Computed values

HfZrO4 in Cmmm, Be on Hf's site; DD-RSH-CAM (remark: this charge state isn't settled); Be–O nearest-neighbour bond length for charge +2: 1.58 Å; off-center displacement of Be (charge state +2): 0.85 Å; Be–O nearest-neighbour bond length for charge +1: 1.57 Å; off-center displacement of Be (charge state +1): 1.21 Å; Be–O nearest-neighbour bond length for charge -2: 1.59 Å; off-center displacement of Be (charge state -2): 1.08 Å